Calculated properties

4H-SiC, defect pair of an As-for-Si substitution and a F-for-C substitution, ground-state structure at each charge state q | DFT (r2SCAN) (remark: not checked against measurements) | lowest principal value of the force dipole tensor at defect charge q = 0 (positive when it dilates the crystal) -5.8 eV | intermediate eigenvalue of the elastic dipole tensor in charge state 0 (positive for lattice expansion) 16.0 eV | P1 in the 0 charge state (elastic dipole principal values ordered P1 ≥ P2 ≥ P3, positive for dilatation of the crystal) 28.8 eV
alpha-GeSe (Pnma), Ti on Ge's site, in the growth that favours it most, with chemical potentials relative to the elements of -3.03 eV for Ti and 0 eV for Ge | r2SCAN+rVV10 with HSE06 band edges (remark: not checked against measurements) | formation energy in the +2 charge state with the Fermi level at the valence band maximum 1.28 eV | formation energy in the +1 charge state with the Fermi level at the valence band maximum 1.46 eV | formation energy in the 0 charge state with the Fermi level at the valence band maximum 2.09 eV | formation energy in the -1 charge state with the Fermi level at the valence band maximum 3.26 eV | formation energy in the -2 charge state with the Fermi level at the valence band maximum 4.50 eV | formation energy for EF in the middle of the band gap 2.09 eV
Al + Mo system (two neutral atoms in free space), minimum-energy electronic state among those found | scalar-relativistic r2SCAN | ΔE from the lowest to the next-lowest electronic configuration found at R = 0.2 Å 0.51 eV | ΔE from the lowest to the next-lowest electronic configuration found at R = 0.25 Å 0.63 eV | ΔE from the lowest to the next-lowest electronic configuration found at R = 0.3 Å 0.83 eV | ΔE from the lowest to the next-lowest electronic configuration found at R = 0.6 Å 0.55 eV | ΔE from the lowest to the next-lowest electronic configuration found at R = 0.7 Å 0.45 eV | ΔE from the lowest to the next-lowest electronic configuration found at R = 0.8 Å 0.39 eV
gas-phase reaction ReO3(OiPr) → ReO3(OH) + propene | ωB97M-V//PBE0-D3(BJ) (remark: not checked against measurements) | enthalpy of activation at 298 K (one step) 179.5 kJ mol⁻¹ | Δ‡G (one step, 298 K, 1 bar) 176 kJ mol⁻¹ | Δ‡G (one step, 500 K, 1 bar) 174 kJ mol⁻¹ | Δ‡G (one step, 700 K, 1 bar) 173 kJ mol⁻¹
C-substituted InP (F-43m, 3.7% C occupancy on the In site, 7.3×10²⁰ cm⁻³), periodic array of neutral dopants, at the undoped r2SCAN+rVV10 lattice, site symmetry 3m, no spin-orbit coupling | DFT (r2SCAN) (remark: not checked against measurements; another form is close in energy, and other methods may prefer it) | total magnetization per dopant atom 1 μ_B | on-site magnetic moment of carbon 0.33 μ_B | magnetic moment on the neighbours of C 0.02 μ_B
surface-hydroxylated m-HfO₂(1̄11) (2.3 OH_t and 2.3 OH_br per nm²), surface Hf atom (bonded to 6 O, and to N of the adsorbate; 1.8 Å below the adsorbate-free surface's top heavy atom; one of 2 alike) beside the adsorbed product of the step O-Hf(C5H5)(NMe2)2* + O3 → O-Hf(NMe2)2(C5H5O3)* (earlier: HfCp(NMe2)3 binds at O-H and loses NMe2 as HNMe2), coverage = 0.76/nm2 | r2SCAN ΔSCF on r2SCAN+rVV10 geometries (remark: its lab check passed, but had no case like this; its calibration, in a metal, may not carry over; the product may have lower forms; less sure for a transition metal in a compound) | Hf 4f7/2 XPS peak position on a binding-energy scale zeroed at the adsorbate-free surface's vacuum level and calibrated with one measured line 21.30 eV
the reaction SiHCl* → SiCl* + H* on Co/Si-terminated CoSi(100) | optB88-vdW//rev-vdW-DF2 (remark: the same calculation in rev-vdW-DF2 missed its lab check) | barrier height from the adsorbed reactant to the transition state 0.28 eV
ceria (CeO₂) (No. 225), W-for-Ce substitution | DD-RSH-CAM | ZPL for capture of a valence-band hole (initial charge state +1) 3.51 eV | relaxation energy for hole capture in charge state +1 1.08 eV | mean phonon energy Eph for capture of a hole by the +1 charge state 64 meV | lower bound to the Huang-Rhys S factor for hole capture at a centre in charge state +1 16.9 | crossing-point barrier for nonradiative multiphonon hole capture by the center in charge state +1 1.36 eV | peak photon energy emitted if hole capture by the +1 charge state is radiative 2.43 eV
amorphous ternary oxide containing indium and gallium in a mole ratio of 1 to 5, O atom (bonded to 2 In and 2 Ga; 2.47 Å from the defect) at an O vacancy holding two H (charge 0; as two H on metals; the missing O was bonded to 1 In and 3 Ga; nearest metals Ga at 2.1 Å, Ga at 2.1 Å, In at 2.3 Å, Ga at 2.8 Å and In at 3.5 Å) | DFT (r2SCAN) (remark: not checked against measurements; a learned potential made the glass; with the core hole its sign may differ) | O 1s binding energy shift in the initial-state approximation, relative to the O mean in the pristine film 0.41 eV | initial-state O 1s core-level shift (CLS) from the same atom's binding energy in the pristine structure 0.11 eV
pristine NiAl(110), surface Al atom (bonded to 6 Ni and 4 Al, and to As of the adsorbate; level with the adsorbate-free surface's top heavy atom; one of 2 alike) beside reacted AsH3 (split into AsH (on Al and Ni) and 2 × H (on Ni)), coverage = 1.08/nm2 | PBEsol ΔSCF on r2SCAN+rVV10 geometries (remark: its lab check passed, but had no case like this; its calibration, in a metal, may not carry over; other products may be lower) | binding energy Eb of the aluminum 2p3/2 level with respect to the Fermi energy after calibration to one experimental line 72.73 eV
gas-phase dissociative electron attachment e⁻ + Hf(MeCp)Me(OMe) → Hf(MeCp)Me + OCH3⁻ | ωB97M-V//ωB97X-D3(BJ) (remark: not checked against measurements; spin-contaminated) | reaction threshold energy from thermochemistry at 0 K 3.70 eV
gaseous [AlBr3]2, name: aluminium tribromide dimer | B2GP-PLYP-D3(BJ)//ωB97X-D3(BJ) (remark: not checked against measurements) | vertical electron affinity (VEA) 0.20 eV | adiabatic EA with rearrangement of the anion 1.83 eV | vertical detachment energy (VDE) of the structurally rearranged anion 4.65 eV